Q: What does HSE give for chalcopyrite CuGaS₂ (No. 122)?
A: The computed minimum direct energy gap is 2.20 eV.
Experiment gives it a band gap of 2.38 eV (chalcopyrite, 298 K).